Calculated properties

r2SCAN gives trigonal ScNb3C2P2 (space group No. 156) (ε_[1-100] = +1%, uniaxial) a density of states within about 0.2 eV of the Fermi level of 0.218 states/eV per atom, an energy relative to the unstrained cell of 1.208 meV/atom and a uniaxial stress, positive in tension of 2.784 GPa.

HSE06 predicts that rhombohedral Al5NAs2Bi2 (space group No. 160) (at the lattice parameters of Al5NAs2Sb2) has a density of states within about 0.2 eV of the Fermi level of 0.116 states/eV per atom.

PBEsol predicts that YHg2Ga2 (space group I4/mmm) (on the lattice of YZn2Ga2) has a density of states within about 0.2 eV of the Fermi level of 0.252 states/eV per atom.

PBEsol predicts that hexagonal Ba4Pt2AuZn (space group No. 187) (ε_biax = +1.6% in the (11-20) plane) has a density of states within about 0.2 eV of the Fermi level of 0.740 states/eV per atom.